Simulation summary

At the DFT-r2SCAN level, bismuth on the niobium site in ferroelectric lithium niobate (1-in-8 replacement) shows a lattice parameter a of 5.157 angstrom, a c of 13.94 angstrom, an average nearest-neighbor distance at the 6-coordinate dopant site of 2.093 angstrom and a ΔV/V (per-atom volumes) of 1.129 %.

At the DFT-r2SCAN level, Sb substituting for Sn in Pd2AgSn2 (P-3m1) (1 in 12) shows an average DOS within approximately ±0.4 eV of the Fermi level of 0.284 states/eV per atom.

According to DFT-r2SCAN, neutral antisite copper on the calcium sublattice (next to 6 Au and 2 Cu) in CuAu₅Ca₆ (C2/m) (supercell size: 36 atoms) has an average DOS within approximately ±0.4 eV of the Fermi level of 0.573 states/eV per atom.

According to TM, the AlGaInSb₃(110) surface (Amm2) (8.2 Å thick) (remark: doubtful: the cells may differ in a second way, such as a distortion that only some of them made, so their differences needn't come from the stated change) has an E_vac − E_F of 4.33 eV.